Calculated properties

[HSE06 hybrid DFT] MgY3Ga2 in P4/mmm: mean density of states in a window of roughly ±0.2 eV centred on EF = 0.484 states/eV per atom, VRH shear modulus G = 38.98 GPa, Young's modulus (Voigt–Reuss–Hill average) = 95.80 GPa, C11 = 88.60 GPa, C12 = 44.50 GPa, C13 = 44.33 GPa
[r2SCAN meta-GGA] CrZrNbN3 in I4mm: mean density of states in a window of roughly ±0.2 eV centred on EF = 0.361 states/eV per atom, spin polarization around the Fermi energy = 22.28 %, largest local spin magnetic moment μ_spin = 2.720 Bohr magnetons